Simulation summary

Formula & Space group & System & Method & Interatomic distance d_Be–N from the defect Be, averaged over 3 adjacent N atoms [Å] \\
\hline
wurtzite AlN & P6$_3$mc, No. 186 & Hf–Be complex (Hf$_{\mathrm{Al}}$–Be$_{\mathrm{Al}}$), charge state +1, C1 symmetry & PBEsol at r²SCAN's lattice & 1.711 \\